compound  space group  case  theory  remark  result
rutile-type FeF₂  -  +1.12% shear, axes [110] and [001]  PBE  -  minimum optical phonon frequency ω_min at the Γ point (imaginary modes negative) 81.75 1/cm
Pb₂TiNbO₆  P4/mmm  -  PBE  -  net magnetization 0.01 μB/atom
Ti₂Ta₂NbCo₅  P4/mmm  (110) biaxial strain, ε∥ = +3%, ε⊥ = 0  vdW-DF  -  density of states N(E) averaged over approximately EF ± 0.2 eV 1.367 states/eV per atom; average of the two in-plane principal stresses (tension taken as positive) 10.29 GPa
Ga₃As₂Sb  I4̄m2  -  PBE  -  second-order elastic constant C44 43.47 GPa; Poisson's ratio νH in the Hill approximation 0.234; empirically predicted hardness HV 5.288 GPa; vL (polycrystal) 4.417 km s⁻¹; S-wave velocity of the polycrystalline material 2.603 km s⁻¹; θD from elastic constants 290.9 K
CaSrSn₂O₆  Fm3̄m  -  PBEsol  -  formation energy -2.21 eV per atom
In₂O₃  Pnma  -  SevenNet-l3i5 (machine-learned potential)  -  energy relative to the R3̄c phase 192.1 meV/atom
SiO2  P6222  -1% biaxial strain in the (0001) plane  GLLB-SC  doubtful  orientationally averaged effective hole mass (harmonic average) 3.108 m_e
ZrTiO₄  Cmmm  -0.75% uniaxial strain parallel to [001]  LDA  -  cell volume per atom 11.2 Å³/atom